{"compound": "a free-standing (001) film of 6 cation layers cut from antipolar orthorhombic (Pbca) Hf0.5Zr0.5O2", "system": "indexed on a 10.0 × 5.2 × 5.1 Å cell, Hf and Zr in alternate planes, with 5 H2O taken up on each face per 53 Å² cell", "method": "r²SCAN+rVV10", "remark": "not checked against measurements", "interlayer spacing between cation layers 1 and 2 (numbered from the surface, averaged over both faces) [Å]": 2.548, "interlayer spacing between cation layers 2 and 3 (numbered from the surface, averaged over both faces) [Å]": 2.529, "interlayer spacing between cation layers 3 and 4 (numbered from the surface, averaged over both faces) [Å]": 2.532}
{"compound": "F on O's site in amorphous InGaZnO4 of low density (4.75 g/cm³)", "system": "at an O site originally bonded to Ga at 1.82 Å, In at 2.06 Å, In at 2.11 Å", "method": "HISS", "remark": "a learned potential made the glass; not checked against measurements; one site in one model; the ion has left its site, so it's more like an interstitial near a neutral vacancy", "transition level (+1/-1) below Ec [eV]": -0.42}
{"compound": "BN on Al/Co-terminated CoAl(110)", "method": "rev-vdW-DF2", "d(B_ads–Co_surf), shortest [Å]": 1.92, "d(B_ads–Al_surf), shortest [Å]": 2.19, "d(N_ads–Al_surf), shortest [Å]": 1.99, "d(N_ads–Co_surf), shortest [Å]": 2.02, "d(B–N) in the adsorbate [Å]": 1.38}
{"compound": "P2 adsorbed on Al/Ni-terminated NiAl(110)", "method": "r²SCAN+rVV10//rev-vdW-DF2", "remark": "the same calculation in rev-vdW-DF2 missed its lab check; some starts fell apart, so it may be short-lived", "formation energy relative to PH3(g) and H2(g) [eV]": -1.71}